Simulation summary

Within r2SCAN meta-GGA, Mn3Ta2Si [P63/mmc] is found to have an E(lowest non-altermagnetic order) − E(lowest altermagnetic order) of -37.8 meV per magnetic atom.
GaCo3Mn2 [Cmmm] was studied in r2SCAN meta-GGA, where its maximum atomic magnetic moment μ_max equals 3.30 μB, its saturation magnetization equals 0.00 T, its magnitude of the spin polarisation P at the Fermi energy equals 0.00 % and its E(lowest non-FM order) − E(FM) equals -9 meV per magnetic atom.
Within r2SCAN meta-GGA, In2Co3O8 [C2/m] (remark: the magnetic order is undecided) is found to have a magnetic moment of 0.1 μ_B/atom.
Na2GeTe4 [P21/c] was studied in HSEsol, where its calculated smallest direct gap equals 1.32 eV, its D_calc equals 4.60 g/cm3 and its E_hull (compound itself excluded from the hull) equals 44 meV per atom.
ferrous pyrophosphate [P21/c] was studied in HSE06 hybrid DFT, where its calculated band gap Eg equals 4.2 eV.
Within GGA-PBEsol, VCr2C2 [Cmc21] is found to have a D_calc of 6.65 g/cm3, an E_hull (compound itself excluded from the hull) of 39 meV per atom and a density of states at the Fermi level of 0.80 per eV per atom.
Within r2SCAN meta-GGA, a TiZrC(010) slab [Pmmn] is found to have a workfunction of 3.7 eV.
Cr8O21 [P-1] was studied in r2SCAN+U (remark: not an altermagnet), where its current spin polarization along the optimal direction equals 0.00 %, its max. AM spin splitting equals 0.00 eV and its average altermagnetic (AM) splitting of opposite-spin bands equals 0.000 eV.
Sn3KAs3 [Pnma] was studied in HSE06 hybrid DFT, where its calculated band gap Eg equals 0.9 eV.
FeMnGe2 [P21] was studied in r2SCAN meta-GGA, where its ΔEf equals 0.0 eV atom⁻¹.
SrSHI [P63mc] was studied in r2SCAN+rVV10, where its bulk modulus K equals 23 GPa.
manganese aluminate spinel [Fd-3m] was studied in SCAN, where its magnetic moment equals 0.0 μ_B/atom.
Y3Sc2Rh3 [Cmcm] was studied in r2SCAN meta-GGA, where its D_calc equals 6.24 g/cm3, its E_hull (compound itself excluded from the hull) equals 29 meV per atom, its cohesive energy per atom equals 5.36 eV atom⁻¹ and its density of states at the Fermi level equals 0.65 per eV per atom.
a Zn3Ni2Sc3(10-11) slab [P-62m] (spin polarization neglected) was studied in r2SCAN meta-GGA, where its specific surface energy equals 1.5 J m⁻².
Ga3AgAs2Se2 [P-4m2] was studied in r2SCAN+rVV10, where its ΔEf equals -0.5 eV atom⁻¹.
The (11-2) surface of SrSeO3 [P21/m] was studied in r2SCAN meta-GGA, where its specific surface energy equals 0.4 J m⁻².
a SnMg2GeN4(102) slab [I-42m] was studied in r2SCAN meta-GGA, where its specific surface energy equals 1.8 J m⁻².
MoLaN3 [C2/c] was studied in HSE06 hybrid DFT, where its magnetic moment equals 0.0 μ_B/atom.
Within HSE06 hybrid DFT, Pt2CoK2S4 [Fmmm] is found to have a calculated smallest direct gap of 2.16 eV, a D_calc of 5.08 g/cm3 and an E_hull (compound itself excluded from the hull) of 60 meV per atom.
Within HSE06 hybrid DFT, Cu5Li2Si4O14 [P-1] is found to have a magnetic moment of 0.0 μ_B/atom.
Within r2SCAN, by a search for non-collinear orders, GaMn2C MAX phase is found to have a total magnetic moment allowing for noncollinear order of 0.00 μB per formula unit.
Within r2SCAN+U, TiV3O9 [C2/m] is found to have a shear modulus of 54 GPa and a tensile modulus of 142 GPa.
Within r2SCAN meta-GGA, PuCo2B2 [I4/mmm] is found to have a ΔEf of -0.4 eV atom⁻¹.
Within r2SCAN meta-GGA, ZrBe2 [P6/mmm] is found to have a ΔEf of -0.2 eV atom⁻¹.